Simulation summary

crystal & symmetry & case & theory & remark & result \\
\hline
ordered In0.25Al0.75As & Pmm2, No. 25 & Cd_In center, substitution level 1/4 & r2SCAN meta-GGA & - & unit-cell edge length a 4.063 Å; unit cell dimension b 8.169 Å; c-axis lattice parameter 5.808 Å; average distance from the dopant site to its 4 nearest neighbors 2.615 Å; change in average atomic volume -0.134 % \\
ordered Cd0.75Hg0.25Se & Pmc21, No. 26 & Hg_i⁰ center, simulation box of 32 atoms & HSE06 hybrid DFT & - & largest displacement of a host atom 0.205 Å \\
Ba3Zn2NiO6 & C2, No. 5 & - & rigid-ion Morse (force field) & - & bulk modulus K 76 GPa \\
(11-20) CoPdNi2 surface & R3m, No. 160 & t_film = 7.7 Å & HSE06 hybrid DFT & doubtful: the run may have ended in a false, metastable or unconverged electronic or spin state & WF 4.34 eV \\
HfPtS4 & C2/m, No. 12 & - & PET-MAD-S 1.6+D3(BJ) (machine-learned potential) & - & volume 20.7 Å3/atom \\
FrHO & Cmc21, No. 36 & O_i⁰ center, simulation box of 36 atoms & HISS & - & calculated HOMO-LUMO energy gap ΔE_HL 2.842 eV; net μ_spin per cell 2 Bohr magnetons; maximum local spin moment 1.410 Bohr magnetons \\
LaH2I & R-3m & sheet, 2 layers & r2SCAN+rVV10 & - & m_e* 1.34 mₑ \\
GaPSe4 & P-42c, No. 112 & Sn_Ga center, substitution level 1/4 & r2SCAN+D3(BJ) & - & calculated largest E_g near the Fermi energy 0.671 eV; calculated HOMO-LUMO energy gap ΔE_HL 0.202 eV \\
Ba2IrAgN & P4/mmm & - & DFT (PBEsol) & - & DOS near E_F (about ±0.4 eV) 0.379 states/eV per atom \\
(010) Hf2Ni2AlSb surface & I-42d, No. 122 & t_film = 10.5 Å & r2SCAN+rVV10 & doubtful: the gap is so narrow that the bands may be crossed or inverted & calculated E_g 0.03 eV \\
V2GaC & P63/mmc & Ni substituting for Ga, 1 in 8 & DFT (PBEsol) & - & ΔE_sub 0.91 eV \\
Sr3LiPd3 & Cmcm, No. 63 & - & HSE06 hybrid DFT & - & DOS near E_F (about ±0.4 eV) 0.351 states/eV per atom \\